PBEsol+U gives Zn7S4Se3 (R3m) (R3m order with 14% unlike pairs) (remark: doubtful: it includes the strain energy of another functional's geometry) an energy per atom referenced to the R3m-ordered phase with 29% unlike pairs of -0.209 meV atom⁻¹.
PBE predicts that monoclinic Na2CO3 (#12) has a direction-averaged optical dielectric constant of 2.325 and a n_∞ (orientational average) of 1.525. Experiment gives it a refractive index of 1.535 (powder).